Computed values

| Compound | Space group | Method | Result |
|---|---|---|---|
| Ba3SrRu2O9 | C2/c | r2SCAN meta-GGA | average Bader charge of Ba 1.62 e; average Bader charge of Sr 1.58 e; average Bader charge of Ru 2.06 e; average Bader charge of O -1.17 e |
| Cr1 F6 Zn1 | R-3 | r2SCAN+U | average Bader charge of Zn 1.58 e; average Bader charge of Cr 2.36 e; average Bader charge of F -0.66 e |